Calculations on tetragonal ordered W0.5Mo0.5Pd2 (P4/mmm) with PET-OMat-S (machine-learned potential) yield an energy of formation of -0.09 eV/atom.